Calculated properties

Sn–O bond cleavage by H3PO4 in the tin silicate cluster model Sn(OH)3-OSi(OH)3 in aqueous solution, 3 added explicit waters, c(etchant) = 1 mol/L, via initial addition of the new group to the metal by ωB97M-V/C-PCM//B3LYP-D4 (remark: this method missed its lab check; the change with temperature is unreliable; the vibrations don't confirm a saddle; the metal has fewer neighbors than in many solids, so may react far more easily than its film; the metal may hold too few waters; ωB97M-V's barriers on metals are below measured ones; forms with a further bridge, which can be much lower, were left out) => per-bond log10 TST rate (rate in s⁻¹) for 1 M etchant at T = 80 °C 6.8, per-bond log10 TST rate (rate in s⁻¹) for 1 M etchant at T = 160 °C 8.0
perovskite SrTiO3 with 1 La for Sr and 1 Al for Ti in 4 formula units, lowest arrangement found, (001) film at -3% biaxial strain, space group P2, pseudocubic axes a ≤ b by r2SCAN+rVV10 (remark: not checked against measurements; for one orientation of the dopants; omits the quantum motion that keeps real SrTiO3 non-polar; includes local shifts around the defects) => mean Ti polar displacement ⟨ua⟩ 0.000 Å, avg. Ti polar shift ∥ b 0.000 Å, mean polar displacement Δ_Ti along c 0.014 Å, P_ionic from formal oxidation states 0.5 μC/cm2
amorphous ternary oxide containing indium and zinc in a mole ratio of 1 to 3, Zn atom (with a share of the trapped electrons; neighbours O at 1.96, 2.02 and 2.13 Å; nearest metal Zn at 2.54 Å; 1.44 Å from the defect) at an O vacancy (charge 0; the missing O was bonded to 1 In and 3 Zn; nearest metals Zn at 1.4 Å, Zn at 1.8 Å, In at 2.0 Å, Zn at 2.5 Å and Zn at 3.1 Å) by DFT (r2SCAN) (remark: not checked against measurements; a learned potential made the glass; the structure isn't a minimum in HSE06; with the core hole its sign may differ) => initial-state Zn 1s core-level binding energy shift relative to the Zn average in the defect-free film 0.76 eV, change in the atom's initial-state Zn 1s binding energy on introducing the defect 0.42 eV
gas-phase reaction TiCp2Me2 + H2O → TiCpMe2(OH) + CpH by r2SCAN-D4//PBE0-D3(BJ) (remark: not checked against measurements) => enthalpy of reaction at 298 K -0.9 kJ/mol
PtAl2 [Fm-3m], Al vacancy by RPBE + defect scattering theory (remark: not checked against measurements; spin-orbit coupling would change it; may not be converged with the cell's size) => Δρ0/c in the dilute limit 6.62 μΩ cm per at.%
bare Pt(111) slab, one impact of a neutral 14.3 eV Xe atom, approach at 45° from perpendicular, extrapolated incoming path passing two first-layer Pt atoms at 1.31 and 1.61 Å, target temperature 0 K, depth increasing inward from the highest host atom by r2SCAN molecular dynamics (remark: one trajectory, not a mean) => potential energy change ΔV at 90.4 fs along the trajectory 5.21 eV, potential energy change ΔV at 94.1 fs along the trajectory 5.57 eV, potential energy change ΔV at 131.2 fs along the trajectory 3.27 eV, potential energy change ΔV at 188.6 fs along the trajectory 3.77 eV, potential energy change ΔV at 245.5 fs along the trajectory 3.89 eV, potential energy change ΔV at 283.6 fs along the trajectory 3.30 eV
SiF2I adsorbate on CoSi2(111), Si-terminated by optB88-vdW//rev-vdW-DF2 (remark: the same calculation in rev-vdW-DF2 missed its lab check) => formation energy (gas-phase reference states: HF, SiH4, HI, H2) -4.33 eV
SiC adsorbed on Ru(0001) by rev-vdW-DF2 (remark: this method missed its lab check) => formation energy taking CH4(g), SiH4(g) and H2(g) as reference states 0.16 eV
amorphous InGaZnO_x (In/Ga/Zn molar ratio 2/1/1), O atom (bonded to 1 In and 2 Zn; to 1 In and 3 Zn without the defect; 3.56 Å from the defect) at an O vacancy (charge +2; the missing O was bonded to 2 In and 1 Ga; nearest metals In at 2.2 Å, Ga at 2.9 Å, Zn at 3.2 Å, In at 3.4 Å and Ga at 3.8 Å) by LAK on r2SCAN geometries (remark: such values missed their lab check; a learned potential made the glass) => ¹⁷O quadrupolar coupling constant C_Q -3.52 MHz
non-crystalline SiC hydrogenated to 42 at.% H (cell formula Si40C44H60), reaction Si-H + NH3 → Si-NH2 + H2 of one molecule with one Si-H bond, bond with the minimum transition-state energy among those sampled by PBE0-D3(BJ) on r2SCAN+rVV10 geometries (remark: barely checked against measurements; the glass is a bond-switching model; probably about 0.2 eV too low, to judge by coupled cluster on molecules) => activation barrier ΔE‡ referenced to the molecule's most stable precursor state at the bond 1.40 eV
ordinary Hf–O bond in the vicinity of the interface of amorphous HfO2 on amorphous InGaZn4O7, 1.7 Å into the amorphous HfO2 from interface 2, total charge 0, reaction: among the atoms of Hf-O + HF, a step that breaks In-F, Zn-F, Hf-O, Hf-O and O-H and forms Zn-O, O-H, Hf-F and Hf-F by DFT (r2SCAN) (remark: one path at one site in one model; may include a change elsewhere in the stack; not checked against measurements) => energy of the initial state with respect to the neutral site plus free HF -0.59 eV, final-state energy on the reaction path, measured from the unreacted neutral site and isolated HF 0.37 eV
CH3C* → CH2C* + H* on the Al-terminated Al3Ta(110) surface by optB88-vdW//rev-vdW-DF2 (remark: the same calculation in rev-vdW-DF2 missed its lab check) => energy barrier for the surface reaction from the adsorbed initial state 1.21 eV
reaction H2* → 2 H* on Mo(110) precovered with 2.3 PhEt per nm², 1.75 nm² cell, PhEt: ethylbenzene by harmonic transition-state theory on rev-vdW-DF2 (remark: this method missed its lab check on clean surfaces' barriers; it may split as it lands) => log10(kf/s⁻¹) at 200 °C 12.6, log10(kf/s⁻¹) at 300 °C 12.7, log10(kf/s⁻¹) at 400 °C 12.7
crystalline germanium (Fd-3m) with 8.1×10²⁰ cm⁻³ of antimony impurities occupying 1.85% of the lattice sites, neutral dopants arranged periodically, fixed undoped r2SCAN cell, without spin-orbit interaction, Ec evaluated at L by TASK on r2SCAN geometries (remark: not checked against measurements) => carrier group velocity at the Fermi surface divided by that of the pristine host band, corrected for the array's zone folding 1, spectral weight of the band crossing EF after unfolding 98 %, Sb-derived fraction of the band at the Fermi level EF 4.6 %, pre-doping band weight on the replaced atom at EF 1.9 %
amorphous InGaZnO_x (In/Ga/Zn molar ratio 10/1/1), O atom (neighbours In at 2.05 Å (which has 3 O), In at 2.07 Å (5 O), In at 2.08 Å (5 O); 2.78 Å from the defect) at an O vacancy (charge +1; the missing O was bonded to 3 In; nearest metals In at 1.7 Å, In at 2.2 Å, In at 2.3 Å, In at 3.2 Å and In at 3.6 Å) by LAK on r2SCAN geometries (remark: a learned potential made the glass; this form is never the stable one in HSE06) => s contribution to the local spin moment in the PAW sphere 0.004 electrons, spin-up minus spin-down p occupancy of the atom's PAW sphere 0.059 electrons
the aqueous conversion of [Zn(HS)(H2O)4]⁺ (distorted trigonal bipyramidal, singlet) to [Zn(HS)(H2O)3]⁺ (tetrahedral, singlet), balanced by liquid water; ligand, in any protonation state: sulfide by r2SCAN-D4/SMD//B3LYP-D4 with no outer waters (remark: not checked against measurements) => standard-state Gibbs free energy change (25 °C) 2.9 kJ/mol
m-hafnium oxide, oxygen-site bromine, O site (3 × Hf, 2.04–2.14 Å), q = +1 by DFT (r2SCAN) (remark: such values missed their lab check) => O 1s binding energy shift from the defect-free crystal in the initial-state approximation, for one atom 3.0 Å from the defect centre (lower value of 2 site types at this distance) 0.10 eV, initial-state O 1s core-level shift (CLS, binding-energy scale) from pristine bulk for one atom in the shell 3.0 Å from the defect center, higher in value of the shell's 2 site classes 0.40 eV, initial-state ΔBE(O 1s) vs. defect-free crystal (single atom at r = 3.2 Å from defect center) 0.23 eV, initial-state ΔBE(O 1s) vs. defect-free crystal (single atom at r = 3.9 Å from defect center) 0.40 eV, initial-state ΔBE(O 1s) vs. defect-free crystal (single atom at r = 4.1 Å from defect center) 0.40 eV, O 1s binding energy shift from the defect-free crystal in the initial-state approximation, for one atom 4.4 Å from the defect centre (lower value of 2 site types at this distance) 0.47 eV
single Mo-for-Si substitution 0.6 Å beneath the terminating Ni layer of δ-Ni2Si(100), shortest axis b, longest axis c by r2SCAN+rVV10 on rescaled rev-vdW-DF2 geometries (remark: the same calculation in rev-vdW-DF2 missed its lab check on pure metals; the clean slab may be magnetic) => reaction energy ΔE for host + Mo(s) → Mo-substituted host + Si(s) 2.77 eV
gas-phase reaction Sr(C5Me5)2 + H2O → Sr(C5Me5)(OH) + C5Me5H by ωB97M-V//PBE0-D3(BJ) (remark: not checked against measurements) => enthalpy of reaction at 298 K 40.1 kJ/mol, reaction Gibbs energy, ΔrG, at T = 298 K and p = 1 bar 32 kJ/mol, reaction Gibbs energy, ΔrG, at T = 500 K and p = 1 bar 24 kJ/mol, reaction Gibbs energy, ΔrG, at T = 700 K and p = 1 bar 15 kJ/mol
tetragonal Hf0.5Zr0.5O2 in P42/nmc with Gd at 12.5% and Ce at 6.25% of the cation sites and O vacancies at 3.12% of the O sites for charge neutrality, fully relaxed Hf13Zr13Gd4Ce2O62 supercell, one special quasi-random structure by r2SCAN+rVV10 (remark: this method missed its lab check; the polar phase is strongly distorted; a more distorted form of the stress-free polar phase is lower; the tetragonal cell is distorted, and is tetragonal only on average; nearer to cubic than to tetragonal) => energy referenced to the polar Pca21 structure -40.7 meV per formula unit
amorphous In-Ga-Zn oxide (In:Ga:Zn = 1:1:4), In atom (neighbours O at 2.07, 2.13, 2.17, 2.26, 2.34 and 2.35 Å; nearest metal Ga at 2.96 Å; 4.66 Å from the defect) at an O vacancy (charge +1; the missing O was bonded to 4 Zn; nearest metals Zn at 1.8 Å, Zn at 1.9 Å, Zn at 2.0 Å, Zn at 3.0 Å and Zn at 3.3 Å) by LAK on r2SCAN geometries (remark: not checked against measurements; a learned potential made the glass; it may ionize in a larger cell; the isotropic part lacks core polarization; this form is never the stable one in HSE06) => ¹¹⁵In isotropic hyperfine coupling constant 116 MHz, ¹¹⁵In HFCC (smallest-magnitude principal component) 115 MHz, intermediate-magnitude principal value of the ¹¹⁵In hyperfine tensor 115 MHz, principal value of A(¹¹⁵In) with the largest magnitude 119 MHz
otherwise H-terminated Ge(001)-(2×1), reaction Ge2H6(g) → GeH3* + GeH3* (dissociative adsorption) at the two atoms of one dimer (bare Ge and bare Ge), 2.56 nm² supercell by HSE06-D3(BJ)//r2SCAN+rVV10 with a ωB97M-V cluster correction (remark: not checked against measurements) => adsorption energy before reaction, E(adsorbed) − E(separated) -0.67 eV
amorphous In-Ga-Zn oxide (In:Ga:Zn = 5:1:6), Zn atom (neighbours O at 1.94, 1.96, 2.01 and 2.03 Å; H at 1.80 Å; nearest metal Zn at 2.85 Å; 1.8 Å from the defect) at interstitial H (charge 0; as H on metal; nearest metals Zn at 1.8 Å, Zn at 1.8 Å, In at 2.1 Å, Zn at 2.9 Å and In at 3.5 Å) by LAK on r2SCAN geometries (remark: a learned potential made the glass; the structure isn't a minimum in HSE06; this form is never the stable one in HSE06) => s contribution to the local spin moment in the PAW sphere -0.010 electrons, spin-up minus spin-down p occupancy of the atom's PAW sphere -0.007 electrons, l = 2 spin population in the atom's PAW augmentation sphere 0.068 electrons
polar orthorhombic (Pca21) Hf0.5Zr0.5O2 with Fe on 12.5% of the cation sites and compensating vacancies on 3.12% of the O sites, stress-free, one quasi-random Hf14Zr14Fe4O62 cell, uniform polarization reversal with the polar and spacer layers swapping roles by r2SCAN+rVV10 (remark: this method missed its lab check; an electronic state is unsure; real films switch at far lower fields) => Ec,int from the path's maximum slope, forward direction 13.1 MV/cm, ideal coercive field from the steepest point of the switching energy profile, backward 8.9 MV/cm
nickel monoaluminide (NiAl) [Pm-3m, #221], F bound to the Al vacancy, F coordinated by 2 Al, one Ni displaced from its lattice site onto the Al sublattice by DFT (r2SCAN) => shortest F-Al interatomic distance 1.91 Å, F–vacancy distance (vacancy on the nearest ideal Ni site) 0.72 Å
the gas-phase reaction Nb(SiH3)F4 → NbF4 + SiH3 by a collision-limit estimate on r2SCAN-D4//PBE0-D3(BJ) (remark: not checked against measurements) => log10 of the upper-bound first-order rate constant (s⁻¹) in the high-pressure limit at 200 °C -1.9, log10 of the upper-bound first-order rate constant (s⁻¹) in the high-pressure limit at 300 °C 1.4, log10 of the upper-bound first-order rate constant (s⁻¹) in the high-pressure limit at 400 °C 3.8
amorphous Zr2Al2O7, reaction Zr-O + H2O → Zr-OH + H-O of one molecule with one Zr-O bond, at one 2.23 Å bond picked for a low transition state, with the attacked Zr bonded to 7 O, and the leaving O to 3 Zr at angles of 87° and 146° to the bond by PBE0-D3(BJ) on r2SCAN+rVV10 geometries (remark: a learned potential made the glass) => calculated electronic gap of the cell at k = 0 before the gas molecule enters 6.20 eV
H_i in a-In-Zn-O (In:Zn = 1:1), 162-atom supercell, sample 3 by HISS + transition-state theory with r2SCAN prefactors (remark: a learned potential made the glass; the activation energy is too high, to judge by measurements) => activation energy of the defect diffusion coefficient, charge +1, 100–400 °C 1.23 eV, log10 of the Arrhenius prefactor of the diffusivity in cm²/s for charge +1 between 100 and 400 °C -0.8
gas-phase dissociative electron attachment e⁻ + AlMe2(NSi2H6) → AlMe2⁻ + NSi2H6 by B2GP-PLYP-D3(BJ)//ωB97X-D3(BJ) (remark: not checked against measurements) => thermodynamic energy threshold E_thr at 0 K 4.22 eV
InNi2Ti2 [P4_2/mnm, #136], r2SCAN-relaxed structure by r2SCAN+SOC => average Fermi velocity 2.99 ×10⁵ m/s
diethylzinc (DEZ) adsorbed on a bare Rh(111) slab, coverage 1.01 per nm², reacted: split into ZnC2H5 (on Rh) and C2H5 (on Rh), 1 Zn-C bond opened by r2SCAN+rVV10 => nonlocal dispersion contribution to the adsorption energy -0.62 eV
alpha-aluminum fluoride, chlorine in an interstitial position, μi = μi(pure element) for every species by hybrid DFT (HSE06) (remark: a lower state may be missing; the guest may have taken a host atom's site; not checked against measurements) => formation energy for EF in the middle of the band gap 4.96 eV, q minimizing the formation energy E_f(q) at EF = Eg/2 above the VBM -1 e, E_f(q = +3, EF = E_VBM) -1.07 eV, E_f(q = -1, EF = E_VBM) 10.22 eV